1. amorphous SiO$_{2}$ with a surface OH density of 4.1 nm⁻², band of the bend of OH bonded to Si (mixed with the Si-O stretch of OH bonded to Si; motion of the slab's own bonds; one mode per cell) at the reacting site after the step O-H* + SiH2I2 → O-SiH2I* + HI, lateral cell size 1.5 nm²: r2SCAN+rVV10 (remark: such values missed their lab check in r2SCAN+rVV10; one small patch, and a learned potential made the glass; the product may have lower forms) harmonic frequency ω 956 cm^-1